{"formula": "glassy HfSiO4", "case": "reaction Hf-O + CH3OH → Hf-OCH3 + H-O of one molecule with one Hf-O bond, cleavage of one 1.98 Å bond chosen for a low-lying transition state, between an attacked Hf bonded to 6 O and a leaving O bonded to 1 Si and 1 Hf with a bond angle of 142°", "xc": "r²SCAN on r²SCAN+rVV10 geometries", "remark": "barely checked against measurements; a learned potential made the glass; other bonds change too; probably about 0.2 eV too low, to judge by coupled cluster on molecules; the search is unsure in glasses with a metal; the attacked bond doesn't fully break; a higher saddle may lie on the way", "energy of the transition state with respect to the separated reactants (free molecule and glass) [eV]": -0.14, "E_a (from the molecule's lowest state next to the bond) [eV]": 0.37}
{"formula": "glassy GeSe", "case": "reaction Ge-Se + H2 → Ge-H + H-Se of one molecule with one Ge-Se bond, single representative bond, d(Ge–Se) = 2.38 Å, ∠Ge–Se–Ge = 105°, attacked Ge bonded to 2 Se + 2 Ge, leaving Se to 2 Ge", "xc": "r²SCAN+rVV10", "remark": "this method missed its lab check on reaction energies; a learned potential made the glass", "change in Gibbs free energy on reaction at 1 bar per gaseous species and 25 °C [eV]": 1.71, "change in Gibbs free energy on reaction at 1 bar per gaseous species and 400 °C [eV]": 2.16, "change in Gibbs free energy on reaction at 1 bar per gaseous species and 900 °C [eV]": 2.74}
{"formula": "bare bixbyite Y2O3(111)", "case": "etch step *Y + *OH + HBr(g) → *Y-Br + H2O(g) (HBr turning OH into H2O; once the site has reacted with 1 HBr), 1.94 nm² cell", "xc": "HSE06-D3(BJ)//r²SCAN+rVV10", "remark": "not checked against measurements", "E_ads of the reactant (negative if bound) [eV]": -0.42, "reaction energy from separated reactants to separated products [eV]": -0.59, "ΔE_rxn from isolated reactants to adsorbed products (before desorption) [eV]": -1.20, "E_des of the gaseous product [eV]": 0.62}
{"formula": "a single Co adatom on one layer of pseudomorphic Ir on Cu(111)", "xc": "transition-state theory on RPBE", "remark": "not checked against measurements; probably depends on the cell's size; the added element's arrangement is assumed; the prefactor is assumed, and may be tenfold off", "per-path rate constant for hopping in the lowest-barrier direction at 25 °C [s⁻¹]": 2.5e+08, "per-path rate constant for hopping in the lowest-barrier direction at 100 °C [s⁻¹]": 2.4e+09, "per-path rate constant for hopping in the lowest-barrier direction at 250 °C [s⁻¹]": 3.4e+10, "per-path rate constant for hopping in the lowest-barrier direction at 400 °C [s⁻¹]": 1.6e+11}
{"formula": "unsaturated bond on a Ga atom bonded to three As atoms, close to the interface of Al2O3 on In0.5Ga0.5As(110)", "case": "1.2 Å into the In0.5Ga0.5As from interface 1, the upper (110) face of In0.5Ga0.5As against Al2O3, total charge 0, reaction: Ga-H + H′2 → Ga-H′ + HH′", "xc": "RPBE", "remark": "one path at one site in one model; not checked against measurements", "E_IS − [E(neutral passivated site) + E(H2, gas)] [eV]": 0.93, "E_TS − [E(neutral passivated site) + E(H2, gas)] [eV]": 1.60, "energy of the final configuration relative to an isolated uncharged passivated centre and one H2 molecule in vacuum [eV]": 0.38}
{"formula": "diamond cubic Si", "sg": "Fd-3m", "case": "Au on Si's site next to interstitial Li, in its lowest form at each charge", "xc": "HSE06", "relaxation volume (charge state -1, electron reservoir at the VBM) [Å³]": 8.6, "ΔV_rel (q = -1, E_F = E_C) [Å³]": 11.5, "min. slope of formation energy vs. (001) biaxial tensile strain across orientational variants of the defect, q = -1, E_F = VBM [meV/%]": -77, "upper bound over defect orientations of the formation energy change per unit tensile biaxial strain in the (001) plane, charge -1, Fermi level at VBM [meV/%]": -61, "strain derivative of the defect formation energy for uniaxial stress along [110] (tensile strain positive), charge state -1, E_F at the VBM, minimum over defect orientations [meV/%]": -62, "upper limit over orientations of the formation energy vs. tensile strain slope, uniaxial stress along [110], charge -1, Fermi energy at the valence band edge [meV/%]": 5}
{"formula": "(0001)-oriented wurtzite-phase ZnO, surface-hydroxylated to 5.6 bridging OH groups/nm²", "case": "O atom (in C3H9O3Sn; bonded to C and Sn; one of 2 alike) of the adsorbed product of the step O-H* + Sn(OMe)4 → O-Sn(OMe)3* + MeOH, at a coverage of 0.92/nm²", "xc": "PBEsol ΔSCF on r²SCAN+rVV10 geometries", "remark": "not checked against measurements; the slab has an unscreened polarization field; the product may have lower forms", "core-level O 1s binding-energy shift (relative to O bonded to C and Sn in gaseous Sn(OMe)4) [eV]": -3.17}
{"formula": "tantalum (Ta)", "sg": "P4_2/mnm, #136", "case": "interstitial lithium diffusion", "xc": "RPBE on r²SCAN geometries", "remark": "not checked against measurements; activation energies built on it missed their lab check", "E_m along [001] [eV]": 0.71, "migration energy for three-dimensional diffusion [eV]": 0.76}
{"formula": "NH3* → NH2* + H* on EtCp-precovered Ru(10-15) (1.8 EtCp/nm²)", "case": "1.69 nm² surface supercell", "xc": "r²SCAN+rVV10//rev-vdW-DF2", "remark": "the same calculation in rev-vdW-DF2 missed its lab check on clean surfaces' barriers; any barrier to entering the layer is left out", "transition-state energy referenced to the vapour-phase reactant [eV]": -0.24}
{"formula": "CH3CHCH3* dissociation to CH3CCH3* and H* on Mo/Si-terminated t-MoSi2(110)", "xc": "r²SCAN+rVV10//rev-vdW-DF2", "remark": "not checked against measurements", "ΔE_rxn (species adsorbed separately) [eV]": 0.03}
{"formula": "BPSG dielectric containing three boron and two phosphorus atoms per 14 silicon atoms (represented by Si28B6P4O75)", "case": "reaction P=O + H2 → P(H)-OH of one molecule with one P=O bond, at one 1.46 Å bond picked for a low transition state, with the attacked P bonded to O at 1.46, O at 1.56, O at 1.57 and O at 1.58 Å, and the double bond's O to 1 P, in the product", "xc": "r²SCAN+rVV10", "remark": "the glass is a bond-switching model", "Bader effective charge of the P being attacked [e]": 3.57, "partial charge on the double bond's oxygen from Bader analysis [e]": -1.44, "atoms-in-molecules (AIM) net charge of the molecule's attacking hydrogen [e]": -0.56, "Bader charge on the transferred H atom [e]": 0.70}
{"formula": "Ga-Zn-O in the amorphous phase (Ga:Zn at. ratio 5:1)", "case": "O atom (bonded to 2 Ga and 1 Zn; 3.44 Å from the defect) at an O vacancy holding one H (charge -1; as H on metal; the missing O was bonded to 3 Ga and 1 Zn; nearest metals Ga at 1.6 Å, Ga at 1.7 Å, Ga at 2.3 Å, Zn at 2.6 Å and Ga at 3.4 Å)", "xc": "HSE06 on r²SCAN geometries", "remark": "such values missed their lab check; a learned potential made the glass; metals trap two of the electrons", "¹⁷O quadrupole coupling C_Q (eQV_zz/h) [MHz]": 5.90}
{"formula": "zinc-blende indium phosphide", "case": "platinum-for-indium substitution, spin magnetic moments of 3 and 2 μB in charge states 0 and -1, respectively", "xc": "HSE06", "remark": "the spin is unsure", "acceptor ionization energy (0/−) [eV]": 0.81, "acceptor level (0/−) below E_c [eV]": 0.53}
{"formula": "hexagonal lanthanum oxide", "sg": "P-3m1, #164", "case": "complex formed by the oxygen vacancy and a hafnium-for-lanthanum substitution, charge -3, spin 1, on the O site with 4 La at a mean 2.39 Å, about Cs symmetry, nucleus: La with 7 O at 2.39 to 2.82 Å, 6.58 Å from the atom with the most spin", "xc": "DD-PBE0 on HSE06 geometries", "remark": "the ground state is unsure", "N↑ − N↓ in the atom's Voronoi cell [electrons]": -0.010}
{"formula": "the gas-phase protolysis Ga(CH3)3 + CH3C(O)OH → Ga(CH3C(O)O)(CH3)2 + CH4", "xc": "PBE0-D3(BJ)//ωB97X-D3(BJ)", "Δ_rH(298 K) [kJ/mol]": -154.0}
{"formula": "surface obtained by adding 4.3 Cl atoms per nm² to the bare (110) face of NiAl", "case": "recoil ejection of Cl from the surface, kick along the outward normal to the Cl atom, which has 1 Cl-Ni and 1 Cl-Al bonds to the surface and is outermost, 0.92 nm² cell at 0 K, one trajectory after a recoil of 4.006 eV", "xc": "r²SCAN molecular dynamics", "force on Cl at 13.01 fs (positive back toward the surface) [eV/Å]": 1.74, "force on Cl at 24.18 fs (positive back toward the surface) [eV/Å]": 1.62, "force on Cl at 39.81 fs (positive back toward the surface) [eV/Å]": 1.27, "force on Cl at 55.18 fs (positive back toward the surface) [eV/Å]": 0.89, "force on Cl at 76.79 fs (positive back toward the surface) [eV/Å]": 0.52, "force on Cl at 100.16 fs (positive back toward the surface) [eV/Å]": 0.27}
{"formula": "non-crystalline InGaZnO4", "case": "O atom (bonded to 3 In; 2.84 Å from the defect) at interstitial H (charge -1; as H on metal; nearest metals In at 1.8 Å, In at 2.2 Å, Zn at 2.4 Å, Ga at 3.1 Å and Ga at 3.3 Å)", "xc": "r2SCAN", "remark": "not checked against measurements; a learned potential made the glass; usually not the lowest form at this charge; includes a lasting rearrangement of the glass; without the cell's charged background, about 0.2 eV higher per unit of positive charge; with the core hole its sign may differ", "initial-state chemical shift of the O 1s binding energy from its mean in the defect-free film [eV]": -0.47, "initial-state chemical shift of the O 1s XPS binding energy from the same atom's defect-free value [eV]": 0.06}
{"formula": "polar Pca2₁ Hf0.5Zr0.5O2 with cation-site fractions of 6.25% Mg and 6.25% W", "case": "fully relaxed Hf14Zr14Mg2W2O64 supercell, one special quasi-random structure", "xc": "LDA", "remark": "not checked against measurements", "lattice parameter a [angstrom]": 5.186, "lattice parameter b [angstrom]": 4.974, "unit-cell parameter c [angstrom]": 5.001}
{"formula": "NbAl3", "sg": "I4/mmm", "case": "Cl trapped at a vacancy of Nb", "xc": "PBEsol on rescaled r²SCAN geometries", "remark": "not checked against measurements", "log₁₀(N_vac/N_host) for a trapped Cl fraction of 0.5 at T = 100 °C": -62.0, "log₁₀(N_vac/N_host) for a trapped Cl fraction of 0.5 at T = 400 °C": -34.4, "log₁₀(N_vac/N_host) for a trapped Cl fraction of 0.5 at T = 800 °C": -21.6}
{"formula": "oxidation by aqueous H2O2 plus HCl of the Si-Si back bond of SiH2-Si on an edge of an H-capped Si10 cluster ((100) model)", "case": "1 mol dm⁻³ preassociated etchant, 3 further water molecules treated explicitly, oxidation in one elementary step", "xc": "PBE0-D3(BJ)/SMD//B3LYP-D4", "remark": "this method missed its lab check", "Gibbs free energy barrier at 25 °C (largest rise from the reactants or any preceding minimum) [kJ/mol]": 127.0, "log10 of the reaction rate per bond in 1/s from the Eyring equation at 25 °C with the preassociated etchant complex at 1 M": -9.5}
{"formula": "tantalum nitride (TaN)", "sg": "P-62m, #189", "case": "nickel-for-tantalum substitution, lowest-energy inequivalent site", "xc": "r2SCAN", "remark": "not checked against measurements; may not be converged with the cell's size", "Ni impurity formation energy, referenced to bulk Ni and bulk Ta [eV]": 3.23}
{"formula": "(0001)-oriented α-Al2O3 with a hydroxylated surface (15.3 bridging OH sites/nm²)", "case": "band of the symmetric Si-C stretch of CH3 bonded to Si (one mode per cell) at the reacting site before the step O-SiMe3* + Al2Me6 → O-Al2Me5* + SiMe4 (earlier: SiMe3(NMe2) binds at O-H and loses NMe2 as HNMe2), 1.4 nm² supercell", "xc": "PBEsol", "remark": "not checked against measurements; rough, from few k-points", "infrared intensity per cell, sum of the two in-plane polarizations [km/mol]": 45}
{"formula": "substitutional N_Si near the interface of SiO2 with an Si(001) substrate", "case": "1.5 Å inside Si, measured from interface 2, 2 O + 2 Si bonded", "xc": "HISS", "remark": "one site in one model; one charge is only metastable; a nearby site is lower; a lower state of another sort isn't counted; includes a wider rearrangement of the stack; its rebonding leaves an atom further out short of a bond; the same calculation in HSE06 missed its lab check", "thermodynamic charge-state transition energy (-1/-2) from the top of the silicon valence band [eV]": 4.32, "thermodynamic charge-state transition energy (-1/-3) from the top of the silicon valence band [eV]": 3.07}
{"formula": "HF2⁻-induced Si–O bond scission in Si(CH3)F2–OSiH3 (low-k OSG cluster model) in aqueous solution", "case": "explicit solvation by 3 further H2O, 1 mol dm⁻³ etchant, by an associative mechanism", "xc": "DLPNO-CCSD(T)/CBS//B3LYP-D4 plus ωB97M-V/SMD solvation", "remark": "this method missed its lab check; the vibrations don't confirm a saddle", "Gibbs free energy barrier at 25 °C (largest rise from the reactants or any preceding minimum) [kJ/mol]": 53.5, "per-bond log10 TST rate (rate in s⁻¹) for 1 M etchant at T = 25 °C": 3.4}
{"formula": "initially clean GaN(10-10) after adsorption of 12.2 H atoms per nm²", "case": "removal of one surface atom as NH3(g), surface unit cell of 0.99 nm²", "xc": "r²SCAN+rVV10", "remark": "not checked against measurements; an upper bound", "ΔE_removal at the most favorable site found, with any ligands drawn from the surface [eV]": 3.99}
{"formula": "gas-phase ligand exchange SiH2I2 + Al(N(CH3)2)3 → SiH2IN(CH3)2 + Al(N(CH3)2)2I", "xc": "PBE0-D3(BJ)//ωB97X-D3(BJ)", "remark": "not checked against measurements", "Δ‡H at 298 K (singlet PES, referenced to separated reactants) [kJ/mol]": -10.3}
{"formula": "two α-In2Se3-type In2S3 layers, the upper one fourfold side down and the lower one fourfold side up, sliding from AcBbA BcCaB to AcBbA CaAbC stacking", "case": "vertical pressure P_z = 8 GPa, site labels in bottom-up order, uppercase anions", "xc": "r²SCAN+rVV10", "remark": "not checked against measurements", "magnitude of the vacuum-level difference across a freestanding α-In2Se3-type In2S3 layer on this lattice [V]": 1.64}
{"formula": "the reaction Rh(CH2CHCHCH2)(Cp)* → Rh(CH2CHCCH2)(Cp)* + H* on Rh(111) precovered with 7.6 CO per nm²", "case": "1.57 nm² cell", "xc": "harmonic transition-state theory on optB88-vdW//rev-vdW-DF2", "remark": "the same calculation in rev-vdW-DF2 missed its lab check on clean surfaces' barriers; an adsorbate's ring lies on the surface, and has nearly left its metal; may be too fast, as any rise to the separated fragments isn't counted", "log10(k_f/s⁻¹) at 200 °C": 0.2, "log10(k_f/s⁻¹) at 300 °C": 2.5, "log10(k_f/s⁻¹) at 400 °C": 4.1}
{"formula": "monoclinic zirconia", "sg": "P2_1/c, #14", "case": "complex formed by a fluorine-for-oxygen substitution and a carbon-for-oxygen substitution, charge 0, spin 1/2, on the O site with 4 Zr at a mean 2.21 Å and the O site with 3 Zr at a mean 2.09 Å, about C1 symmetry, nucleus: Zr with 6 O at 2.07 to 2.33 Å and 1 C at 2.20 Å, 2.2 Å from the atom with the most spin", "xc": "PBEsol on HSE06 geometries", "remark": "this charge is never the stable one; the isotropic part lacks core polarization", "Zr-91 spin-dipolar hyperfine constant A_dip (A∥ = A_iso + 2A_dip) [MHz]": -3.46}
{"formula": "clean Al(111)", "case": "Cl atom (bonded to Al of the surface) of the adsorbed product of the step AlCl3 → AlCl2* + Cl*, at a coverage of 0.91/nm²", "xc": "RPBE ΔSCF on r²SCAN+rVV10 geometries", "remark": "not checked against measurements; the product may have lower forms", "Cl 2p3/2 binding energy shift relative to Cl bonded to Al in gas-phase AlCl3 (work function of the adsorbate-free surface added) [eV]": -4.29}
{"formula": "non-crystalline HfO2 carrying 6.7 fluorine atoms per nm² of surface", "case": "surface Hf atom (bonded to 5 O, and to F of the adsorbate; 4.0 Å below the adsorbate-free surface's top heavy atom) beside reacted XeF2 (split into Xe (with no bond to the surface) and 2 × F (on Hf)), at a coverage of 0.84/nm²", "xc": "r²SCAN+rVV10", "remark": "one small patch, and a learned potential made the glass; the surface is metastable, as it has a lower form; other products may be lower", "min. Hf-O bond distance [angstrom]": 1.97, "maximum bond distance r_max(Hf–O) [angstrom]": 2.17, "d(Hf–F_ads) [angstrom]": 2.08}
{"formula": "Ir_Ta substitutional defect in amorphous Ta2N", "case": "site-averaged", "xc": "PBEsol on r²SCAN geometries", "remark": "not checked against measurements; a learned potential made the glass; some hops don't start from their lowest state; only 1 site gave a value; sites were chosen for an easy hop of the host's atom", "impurity–vacancy binding energy with a neighboring V_Ta (positive values mean attraction) [eV]": 0.79}